| formula | system | functional | remark | lattice thermal conductivity at 300 K (with only the defect's mass change) [W/(m K)] |
|---|---|---|---|---|
| 4H-silicon carbide | carbon-site niobium (NbC), 4H structure, niobium relaxes away from the quasi-cubic carbon site, net charge +1, 1 × 10^20 defects/cm^3, ignoring scattering by free carriers, mean over all directions | HSE06 (partly with r2SCAN force constants) + T-matrix and Boltzmann transport | the same calculation in r2SCAN missed its lab check on dopants that give free carriers; from a small supercell, whose images affect the defect strongly | 184 |